[r2SCAN+rVV10] Cr2SeSCl2 (Pmm2): hole mass (along b) = 0.34 m_e, hole mass (along a) = 0.54 m_e, hole mass (along c) = 11 m_e
[r2SCAN] CaAc2H8 (Immm): hole mass (along a) = 0.31 m_e, hole mass (along c) = 0.85 m_e, hole mass (along b) = 1.8 m_e
[r2SCAN+rVV10] C8H13NO3S (P21): hole mass (along a) = 9.0 m_e
[r2SCAN] Na3PuS4 (P2/c): hole mass (along b) = 1.4 m_e, hole mass (along [101]) = 2.5 m_e, hole mass (at 2° from [10−1]) = 14 m_e
[r2SCAN+U] SrAg2CoF8 (P1): hole mass (at 7° from c) = 43 m_e
[r2SCAN+rVV10] RbCu2SnCl8 (P-1): hole mass (at 22° from [10−1]) = 2.6 m_e, hole mass (at 5° from [101]) = 7.5 m_e
[r2SCAN+rVV10] Cs2Rb3TlBr6 (C2/m): hole mass (along b) = 5.3 m_e, hole mass (at 22° from [10−1]) = 5.9 m_e, hole mass (at 19° from [101]) = 10 m_e
[r2SCAN+rVV10] C4H2O4 (P21/m): hole mass (at 22° from [10−1]) = 0.90 m_e, hole mass (at 22° from [101]) = 0.93 m_e, hole mass (along b) = 5.3 m_e
[r2SCAN+rVV10] CsGdPo2 (R-3m): hole mass (in the ab plane) = 0.39 m_e, hole mass (along c) = 2.4 m_e
[r2SCAN] Na9ScMo6O24 (R-3): hole mass (in the ab plane) = 28 m_e, hole mass (along c) = 23 m_e
[r2SCAN+rVV10] C29H32N4O4 (I-4): hole mass (in the ab plane) = 36 m_e, hole mass (along c) = 9.8 m_e
[r2SCAN+U] K2UI5 (Pnma): hole mass (along c) = 20 m_e, hole mass (along b) = 23 m_e
[r2SCAN] SrCaCu2As2 (P-3m1): hole mass (in the ab plane) = 0.15 m_e, hole mass (along c) = 0.86 m_e
[r2SCAN] NaAuP2 (C2/c): hole mass (at 8° from the normal to the bc plane) = 0.12 m_e, hole mass (at 8° from c) = 1.3 m_e, hole mass (along b) = 4.7 m_e
[r2SCAN] Ba3Ho2WO9 (P-3m1): hole mass (in the ab plane) = 1.6 m_e, hole mass (along c) = 9.4 m_e
[r2SCAN+rVV10] C18H12N2O4 (P-1): hole mass (at 22° from a) = 2.1 m_e, hole mass (at 17° from b) = 4.5 m_e
[r2SCAN+U+rVV10] MnPtCl6 (C2): hole mass (at 3° from [101]) = 1.3 m_e, hole mass (along b) = 7.0 m_e, hole mass (at 2° from [10−1]) = 8.4 m_e
[r2SCAN+rVV10] C6H14N2O10 (P-1): hole mass (at 4° from c) = 1.7 m_e, hole mass (at 20° from the normal to the ac plane) = 4.2 m_e, hole mass (at 18° from the normal to the bc plane) = 39 m_e
[r2SCAN] Li2PbO3 (C2/c): hole mass (at 8° from c) = 1.9 m_e, hole mass (at 8° from the normal to the bc plane) = 3.5 m_e, hole mass (along b) = 4.6 m_e
[r2SCAN] Na4O(CO3) (P1): hole mass (along a) = 0.99 m_e
[r2SCAN+rVV10] Cs2SrH2Cl2 (I4/mmm): hole mass (in the ab plane) = 1.6 m_e
[r2SCAN+rVV10] KAgPo (P4/nmm): hole mass (in the ab plane) = 0.39 m_e, hole mass (along c) = 4.0 m_e
[r2SCAN] PbPtTiO6 (P-31c): hole mass (in the ab plane) = 5.0 m_e, hole mass (along c) = 1.5 m_e
[r2SCAN] LiSr3Be3(BO3)3F4 (R3m): hole mass (in the ab plane) = 2.1 m_e, hole mass (along c) = 2.1 m_e